Calculated properties

With r2SCAN+rVV10, we obtain for rhombohedral ordered NaBa₀.₅Ca₀.₅Br₃ in R3 an electron mass (in the ab plane) of 0.37 m_e and an electron mass (along c) of 0.38 m_e.
With r2SCAN meta-GGA, we obtain for Cd2OS in Cmc21 an electron mass (along c) of 0.13 m_e, an electron mass (along a) of 0.13 m_e and an electron mass (along b) of 0.14 m_e.